At the MACE-MPA-0 (machine-learned potential) level, Hf2Zn (I4/mmm) shows an energy of formation of -0.18 eV per atom.
At the r2SCAN level, SrAgBiS<sub>3</sub> (P2<sub>1</sub>/m) shows an energy of formation of -1.00 eV per atom.
When V2B3 (Cmcm) is measured, the formation enthalpy is -345.18 kJ/mol, or -0.71551 eV/atom (298 K). According to SOGGA, V<sub>2</sub>B<sub>3</sub> (Cmcm) has an energy of formation of -0.89 eV per atom.
According to r2SCAN+SOC, Hf<sub>2</sub>ZnN (Cmcm) has a density of states within about 0.4 eV of the Fermi level of 0.364 states/eV per atom.
According to HSE06, MgNb<sub>2</sub>C (R-3m) has a volume of 15.8 Å³ per atom.
According to HSE06, SnZnSSe (P3m1) (remark: doubtful: it includes the strain energy of another functional's geometry) has an energy of formation of -0.52 eV per atom.
At the HSE06 level, FeCoZnSi (P4/mmm) (m/n superlattice, m = 1, n = 1) shows a density of states within about 0.4 eV of the Fermi level of 0.270 states/eV per atom.
According to r2SCAN, MnCoFe<sub>6</sub>Pd<sub>2</sub>Ni<sub>2</sub> (Pm) (m/n superlattice, m = 1, n = 1) has a net moment of 2.01 μB per atom.